Computed values

1. K2Tl2Se2S (space group C2/m): r2SCAN+rVV10 band centre from the valence band top (filled shells, Se 4p) -2.18 eV, electrons per atom (filled shells, S 3p) 4.8, band centre from the valence band top (filled shells, S 3p) -2.19 eV
2. cubic K$_{4}$TlMn$_{3}$Br$_{12}$ (space group No. 229): r2SCAN+U+rVV10 band centre from the valence band top (filled shells, Mn 3d) -3.77 eV, electrons per atom (filled shells, Br 4p) 5.6, band centre from the valence band top (filled shells, Br 4p) -2.32 eV
3. trigonal CsLiUBr$_{6}$ (space group No. 163): r2SCAN+U band centre from the valence band top (filled shells, Br 4p) -1.75 eV
4. Rb3Sc2TiTe6 (space group C2/m): r2SCAN+rVV10 band centre from the valence band top (filled shells, Te 5s) -10.75 eV, electrons per atom (filled shells, Te 5p) 4.9, band centre from the valence band top (filled shells, Te 5p) -2.38 eV
5. orthorhombic Cs$_{3}$NpSe$_{4}$ (space group No. 65): r2SCAN+rVV10 band centre from the valence band top (filled shells, Se 4p) -1.40 eV
6. TlSrVS4 (space group P21/m): r2SCAN+rVV10 band centre from the valence band top (filled shells, S 3p) -1.82 eV
7. monoclinic Tl$_{2}$Cr$_{2}$TeSe$_{6}$ (space group No. 12): r2SCAN+rVV10 band centre from the valence band top (filled shells, Te 5s) -11.97 eV, electrons per atom (filled shells, Te 5p) 3.2, electrons per atom (filled shells, Se 4p) 4.5, band centre from the valence band top (filled shells, Se 4p) -3.25 eV
8. orthorhombic SrGdAuTe$_{3}$ (space group No. 63): r2SCAN+rVV10 band centre from the valence band top (filled shells, Te 5s) -11.24 eV, electrons per atom (filled shells, Te 5p) 4.8, band centre from the valence band top (filled shells, Te 5p) -2.67 eV
9. Cs2LaGaCl6 (space group Fm-3m): r2SCAN+rVV10 band centre from the valence band top (filled shells, Ga 4s) -2.63 eV, electrons per atom (filled shells, Ga 4p) 0.9, electrons per atom (filled shells, Cl 3p) 5.5, band centre from the valence band top (filled shells, Cl 3p) -2.97 eV
10. rhombohedral Pb$_{3}$CdSe$_{4}$ (space group No. 166): r2SCAN+rVV10 band centre from the valence band top (filled shells, Se 4p) -2.70 eV
11. monoclinic CsPb$_{3}$Cl$_{7}$ (space group No. 12): r2SCAN+rVV10 band centre from the valence band top (filled shells, Cl 3p) -1.67 eV
12. monoclinic TiGeSe$_{6}$ (space group No. 12): r2SCAN+rVV10 band centre from the valence band top (filled shells, Se 4p) -3.18 eV